Simulation summary

Pt₅Mg (P4/mmm)
functional: hybrid DFT (HSE06)
remark: without LO-TO splitting
highest zone-center phonon frequency: 304 cm⁻¹

MgCdZn₂S₄ (I4̄2m), under uniaxial strain of -0.75% in the [110] direction
functional: DFT (r2SCAN)
remark: without LO-TO splitting
highest zone-center phonon frequency: 374 cm⁻¹

VRhSb (F4̄3m), under 2.5 GPa
functional: CHGNet 0.3.0 (machine-learned potential)
remark: without LO-TO splitting
highest zone-center phonon frequency: 156 cm⁻¹

Ba₂LaTaO₆ (R3̄), under uniaxial strain of +2.4% in the [11̄00] direction
functional: hybrid DFT (HSE06)
remark: without LO-TO splitting
highest zone-center phonon frequency: 785 cm⁻¹

CuHg₂GaSe₄ (I4̄)
functional: DFT (r2SCAN)
remark: without LO-TO splitting
highest zone-center phonon frequency: 239 cm⁻¹

Sn₂STeSe₂ (Cm)
functional: PET-MAD-S 1.6+D3(BJ) (machine-learned potential)
remark: doubtful: it relaxed to a cell whose proportions differ from the given one's by over 8%; without LO-TO splitting
highest zone-center phonon frequency: 348 cm⁻¹

RbKAlF₅ (Pmmm), applied [010]–[100] shear of +3%
functional: DFT-PBEsol
remark: without LO-TO splitting
highest zone-center phonon frequency: 620 cm⁻¹

WSCl4 (P-1), at 0.5 GPa
functional: rVV10
remark: without LO-TO splitting
highest zone-center phonon frequency: 540 cm⁻¹